First-principles data

F out-diffusion at the Cu(111) surface, F coverage 5.9 atoms/nm² (3 per cell), most weakly bound atom moving from its most stable subsurface site (depth ≤ 2.15 Å) to its most stable surface site, the rest staying adsorbed by BEEF-vdW + harmonic transition-state theory on rescaled rev-vdW-DF2 geometries and vibrations (remark: not checked against measurements; a host atom moved far off its site; metastable, as a structure with another adatom moved lies lower; a lower route may have been missed; rough, as the saddle is mainly a motion of other atoms; the saddle leads to a state with another adatom moved) → common logarithm of the first-order rate constant (s⁻¹) at 200 °C 12.0, common logarithm of the first-order rate constant (s⁻¹) at 300 °C 12.1, common logarithm of the first-order rate constant (s⁻¹) at 400 °C 12.2
indium zinc oxide (amorphous, 2 In per 1 Zn), Zn atom (bonded to 5 O; to 4 O without the defect; 2.64 Å from the defect) at interstitial H (charge -1; as a hydroxyl; nearest metals Zn at 2.4 Å, In at 2.5 Å, Zn at 2.6 Å, In at 2.8 Å and In at 3.1 Å) by r2SCAN (remark: such values missed their lab check; a learned potential made the glass; metals trap two of the electrons, and in HSE06 such forms are almost never as stable as charge +1; includes a lasting rearrangement of the glass) → C_Q(⁶⁷Zn) 22.2 MHz, η (EFG) 0.39
zinc-blende SiGe in F-43m, P–P complex (P_{Si}–P_{Ge}), an ordered alloy, charge +1, spin 1/2, about C3v symmetry, nucleus: P with 3 Si at 2.30 Å, part of the defect, 2.68 Å from the atom with the most spin by HSE06 (remark: the isotropic part lacks core polarization) → ³¹P principal hyperfine coupling constant (smallest in magnitude) 784 MHz, ³¹P principal hyperfine coupling constant (intermediate in magnitude) 784 MHz, ³¹P HFC Azz (principal value of largest magnitude) 1058 MHz
the reaction W(CH3)6(g) + 3/4 (CH3)3CNH2(g) → W(s) + 3 CH3CH2CH3(g) + 3/4 NH3(g) by r2SCAN+rVV10//rev-vdW-DF2 (remark: this method missed its lab check, putting depositions too far uphill) → electronic energy of reaction -5.17 eV, ΔrG at 200 °C, pi = 1 bar for every gas -6.28 eV, ΔrG at 300 °C, pi = 1 bar for every gas -6.54 eV, ΔrG at 400 °C, pi = 1 bar for every gas -6.79 eV
amorphous In-Ga-Zn-O (In:Ga:Zn = 1:4:1), Ga atom (with a share of the trapped electrons; neighbours O at 1.89, 1.94 and 1.95 Å; nearest metal Ga at 2.60 Å; 2.54 Å from the defect) at interstitial H (charge -1; as a hydroxyl; nearest metals Ga at 2.4 Å, Ga at 2.4 Å, Ga at 2.5 Å, In at 2.6 Å and Ga at 2.8 Å) by r2SCAN (remark: not checked against measurements; a learned potential made the glass; metals trap two of the electrons, and in HSE06 such forms are almost never as stable as charge +1; includes a lasting rearrangement of the glass; without the cell's charged background, about 0.2 eV higher per unit of positive charge; with the core hole its sign may differ) → initial-state Ga 1s core-level shift (CLS) from the mean Ga binding energy in the defect-free film 0.28 eV, Ga 1s binding energy shift in the initial-state approximation, relative to the same atom without the defect 0.40 eV
wurtzite AlN in P63mc, Mg on Al's site next to Y on Al's site, charge +1, spin 1, about C1 symmetry by DD-PBE0 on HSE06 geometries → sum of Al atomic spin populations -0.01 electrons, sum of Mg atomic spin populations 0.03 electrons, sum of N atomic spin populations 1.92 electrons, sum of Y atomic spin populations 0.05 electrons
gaseous TaCl5(NCMe), name: (acetonitrile)pentachlorotantalum by binary-encounter-Bethe (BEB) theory on G0W0 levels//ωB97X-D3(BJ) (remark: not checked against measurements) → Maxwellian electron-impact ionization rate coefficient at Te = 2 eV 6.4e-16 m³/s, Maxwellian electron-impact ionization rate coefficient at Te = 3 eV 5.9e-15 m³/s, Maxwellian electron-impact ionization rate coefficient at Te = 5 eV 4e-14 m³/s, Maxwellian electron-impact ionization rate coefficient at Te = 10 eV 2.1e-13 m³/s
cubic BN (F-43m) with Se on 3.12% of the N sites (2.7×10²¹ cm⁻³), periodic array of neutral dopants, at the undoped r2SCAN lattice, no spin-orbit coupling by LAK on r2SCAN geometries (remark: not checked against measurements) → shift with doping of the lowest-lying state of the split conduction band minimum (CBM) -0.575 eV, spectral weight of the lowest CBM-derived level 32 %, energy shift on doping of the second-lowest component of the split conduction band minimum -0.121 eV, unfolding weight of the second CBM sublevel in order of increasing energy 66 %